Computed values

- LiMgMn₃Si₈B₄₈ in Pm, transition: Curie: r2SCAN disordered spins mean-field estimate of the Curie point from a disordered-spin calculation 201 K